Simulation summary

Within r²SCAN+rVV10, Pd5Ru in P-62m is found to have an average volume per atom of 14.5 Å^3/atom.